[PET-MAD-S 1.6 (machine-learned potential)] Ba4Sb3 (space group I-43d), neutral Sb interstitial, 28-atom cell, Ba-rich: energy of formation = 2.88 eV
[PET-MAD-S 1.6 (machine-learned potential)] Au14CuIn intermetallic (space group Amm2), neutral missing Au atom (site 4 of 7), 32-atom cell, chemical potentials of the pure elements: energy of formation = 0.30 eV
[PBEsol] zirconium palladium germanide Zr2PdGe2 (space group P4/mbm): lowest optical phonon frequency at Γ (imaginary shown as negative) = 78.48 1/cm
[vdW-DF2] Pd5Ni (space group R32), (10-10) surface, 6.7 Å film (remark: doubtful: it includes the strain energy of another functional's geometry): E_surf = 1.15 J m-2